First-principles data

rev-vdW-DF2 run on CuSr2 (space group #140), (101) facet, 10.3 Å film finished: electronic DOS in a window of about ±0.2 eV centered on the Fermi energy = 0.806 states/eV per atom
r2SCAN meta-GGA run on AgSr8 (space group #139), (001) facet, 8.8 Å film (remark: doubtful) finished: electronic DOS in a window of about ±0.2 eV centered on the Fermi energy = 1.072 states/eV per atom
MS0 run on InCo2Nb2 (space group #127), (100) facet, 3.5 Å film finished: electronic DOS in a window of about ±0.2 eV centered on the Fermi energy = 0.977 states/eV per atom, spin polarization P close to the Fermi level = 41.54 %, maximum local spin moment = 1.660 μ_B
HISS run on Y2SiSe (space group #141), (001) facet, 8.6 Å film finished: electronic DOS in a window of about ±0.2 eV centered on the Fermi energy = 0.043 states/eV per atom